Q: What does hybrid DFT (HSE06) give for Ga2NP (R3m)?
A: The theoretical energy gap is 0.00 eV.

Q: What does SevenNet-0 (machine-learned potential) give for Cu6GaSn (P-3m1, no. 164) (2 + 2 superlattice)?
A: The formation enthalpy is -0.04 eV atom⁻¹.

Q: What does rVV10 give for a free-standing 2D crystal of SnSb2Te4 (two layers, parallel, Te over Sb)?
A: The bilayer binding energy is 0.378 J m-2.

Q: What does SevenNet-l3i5 (machine-learned potential) give for LaScTa2O8 (Cm)?
A: The V/N is 13.9 Å3/atom.

Q: What does DFT (r2SCAN) give for NbW2CrAs2 (P4mm, no. 99)?
A: The mean density of states in a window of roughly ±0.4 eV centred on EF is 0.513 states/eV per atom.

Q: What does TPSS give for Sc2InN3 (Immm) (remark: doubtful: it includes the strain energy of another functional's geometry)?
A: The formation enthalpy is -1.24 eV atom⁻¹.

Q: What does DFT-PBEsol give for TaNbCN (P3m1, no. 156) (4 + 4 superlattice)?
A: The formation enthalpy is -0.94 eV atom⁻¹.

Task: estimate the MACE-MPA-0 (machine-learned potential) result for Ir4NiCu3 (P2).
Answer: Debye temperature (elastic) 336.8 K

Q: What does DFT (r2SCAN) give for In4Sb3P (P-43m, no. 215)?
A: The V/N is 32.6 Å3/atom.

Q: What does TPSS give for LiAg3 (I4/mmm, no. 139)?
A: The mean density of states in a window of roughly ±0.4 eV centred on EF is 0.283 states/eV per atom.

Q: What does MACE-MPA-0 (machine-learned potential) give for FePdNiPt (P4/mmm, no. 123) (1 + 1 superlattice)?
A: The single-crystal elastic constant C44 is 117.3 GPa, the νH is 0.306, the longitudinal wave velocity of the polycrystalline aggregate is 5.034 km/s, the S-wave velocity of the polycrystalline material is 2.662 km/s and the Debye temperature (elastic) is 369.5 K.

Q: What does DFT-PBE give for Ru2Pt2GeSi3 (Pm, no. 6)?
A: The lattice parameter a is 5.712 Å, the unit-cell edge length b is 3.209 Å, the length of lattice vector c is 6.441 Å, the mass density is 10.54 g/cm³, the mean nearest-neighbour (NN) spacing is 2.440 Å and the interaxial angle β in the conventional cell is 90.21 °.